Calculations on the (111) surface of L12 ZrPt3 (Pm-3m, no. 221) (4.6 Å slab) with HSE06 yield a calculated E_g of 0.00 eV.
Calculations on MgHf2O5 (Cmcm) with LAK (remark: doubtful: it includes the strain energy of another functional's geometry) yield an E_f of -3.70 eV atom⁻¹.
Calculations on a neutral vacant vanadium site (Va_V) in Zr2Ti2VN5 (R-3m, no. 166) (supercell of 40 atoms) with HSE06 yield a DOS within ~0.4 eV of E_F of 0.309 states/eV per atom.
With vdW-DF-C09, we obtain for a vanadium-on-W substitution (next to 6 S) in WMoS2Se2 (P-6m2, no. 187) (1 of 6 replaced) (remark: doubtful) a total magnetization of the cell of 0.001 μ_B and a maximum site-projected spin moment of 0.000 μ_B.
Calculations on Ag2SiSTe2 (Cmc21, no. 36) with r²SCAN yield a volume of 26.9 Å³ per atom.
Calculations on Si substituting for P (site 2 of 3) in GaAl5P6 (P31m) (1 in 18) with LDA yield a calculated width of the largest electronic gap close to E_F of 1.282 eV and a calculated highest occupied to lowest unoccupied eigenvalue gap of 0.000 eV.
Calculations on a neutral S interstitial (S_i) in Ga2SSe2 (I41md, no. 109) (relative to the pure elements, supercell of 50 atoms) with HSE06 (remark: doubtful: it includes the strain energy of another functional's geometry) yield a defect formation enthalpy ΔH_f of 0.45 eV.
Calculations on Zn substituting for Cu in ZrCuSi (Pnma) (1 in 8) with r²SCAN yield a lattice parameter a of 6.518 angstrom, a unit-cell edge length b of 3.924 angstrom, a cell length c of 7.280 angstrom, a doped-site bond distance d_avg, averaged over the 4 nearest neighbours of 2.488 angstrom and a relative change in volume per atom of 0.562 %.
With r²SCAN, we obtain for the (010) surface of ScPtGa (Pnma, no. 62) (8.7 Å slab) a surface energy σ of 1.64 J/m^2.
With LDA, we obtain for a Cu-on-Sn substitution (Cu_Sn) in PbSnS2 (R-3m, no. 166) (12.5% Cu substitution) a calculated highest occupied to lowest unoccupied eigenvalue gap of 0.000 eV.
With r²SCAN, we obtain for a neutral Ga interstitial (Ga_i) in TiNbGaC (P63mc, no. 186) (supercell of 32 atoms) a DOS within ~0.4 eV of E_F of 0.355 states/eV per atom.
Calculations on the (010) surface of Cd3SSe2 (Cc) (6.4 Å film) with r²SCAN yield a surface energy σ of 0.43 J/m^2.
With PBEsol, we obtain for MgYSc2Cu4 (R-3m, no. 166) a DOS within ~0.4 eV of E_F of 0.670 states/eV per atom.
With LDA, we obtain for Y2RuPt3Ga4 (P-4m2, no. 115) a DOS within ~0.4 eV of E_F of 0.516 states/eV per atom.
Calculations on the (001) surface of Ti2GeO6 (P42/mnm, no. 136) (8.8 Å slab) with r2SCAN+D3(BJ)-ATM yield an electron affinity of 4.70 eV.
With HSE06, we obtain for the (11-20) surface of YRhAl4Ge2 (R-3m) (10.2 Å film) a vacuum work function of 4.13 eV.